Within hybrid DFT (HSE06), GaN (wurtzite), Fe content 25% of cation sites (stress-free, one quasi-random Ga36Fe12N48 cell) (remark: not checked against measurements; an electronic state is unsure) is found to have a static relative permittivity ε$_r$ normal to c at constant strain of 10.30 and a low-frequency dielectric constant for E ∥ c, clamped cell of 11.61.

antipolar ZrO$_2$ (orthorhombic, Pbca, No. 61) with cation-site occupancies of 6.25% La and 6.25% Gd and a compensating O-site vacancy fraction of 3.12% (stress-free, one quasi-random Zr28La2Gd2O62 cell) was studied in DFT (LDA) (remark: not checked against measurements), where its min(a$_{pc}$, b$_{pc}$, c$_{pc}$) equals 5.093 angstrom, its intermediate-length cell edge in the pseudocubic setting equals 5.103 angstrom and its longest edge of the pseudocubic cell equals 5.213 angstrom.

the gas-phase reaction Al(CF3)Cl2 → Al(CF3)Cl + Cl was studied in a collision-limit estimate on ωB97M(2)//PBE0-D3(BJ) (remark: not checked against measurements), where its maximum possible log10 k∞ at 200 °C, k∞ in s⁻¹ equals -36.7, its maximum possible log10 k∞ at 300 °C, k∞ in s⁻¹ equals -27.3 and its maximum possible log10 k∞ at 400 °C, k∞ in s⁻¹ equals -20.8.

the gas-phase ion-pair formation e⁻ + TiOCl → TiCl⁺ + O⁻ + e⁻ was studied in PBE0-D3(BJ)//ωB97X-D3(BJ) (remark: not checked against measurements), where its thermochemical onset at 0 K equals 12.43 eV.

A Si atom (bonded to 2 H and 2 Cl) of intact adsorbed SiH2Cl2 on amorphous Al$_2$O$_3$ bearing 7.2 fluorine atoms per square nanometer (coverage 0.90 per nm²) was studied in PBEsol ΔSCF on r2SCAN+rVV10 geometries (remark: its lab check passed, but had no case like this; one small patch, and a learned potential made the glass; the surface is metastable, as it has a lower form), where its Si 2p3/2 XPS peak position on a binding-energy scale zeroed at the adsorbate-free surface's vacuum level and calibrated with one measured line equals 108.75 eV.

O-vacancy defect near the interface of an amorphous SiO$_2$ film on amorphous InGaZnO$_4$ (1.3 Å into the amorphous InGaZnO4 from interface 1) was studied in DFT (r2SCAN) (remark: one site in one model; one charge is only metastable; a lower structure may be missing; the same calculation in HSE06 missed its lab check), where its +2/+1 CTL referenced to the VBM of amorphous InGaZnO$_4$ equals 2.52 eV.

Within scalar-relativistic MP2, the isolated neutral Si–Ni diatomic system (lowest electronic state found, spin-unrestricted) (remark: unlike r2SCAN's) is found to have a net unpaired electron count at an internuclear distance of 0.6 Å of 0.00 and a net unpaired electron count at an internuclear distance of 1.3 Å of 0.00.

Ru at an interstitial site (Ru$_{i}$) in wurtzite GaN (net spin 1 μB at charge +1 and 0 μB at charge 0, in a metastable form at charge 0) was studied in hybrid DFT (HSE06) (remark: one charge is never the lowest (negative U); one charge would lose its carrier to a band; from an extrapolated curve; such values missed their lab check), where its reorganization energy in charge state 0, from the optimized geometry of charge state +1 equals 1.22 eV and its electron–phonon coupling strength (Huang–Rhys factor) in charge state 0, from the geometry of charge state +1 equals 61.